Calculated properties

Formula  Symmetry  Functional  net magnetization [Bohr magnetons per atom]
Ga$_{26}$O$_{3}$N$_{21}$  Pm  r2SCAN meta-GGA  0.00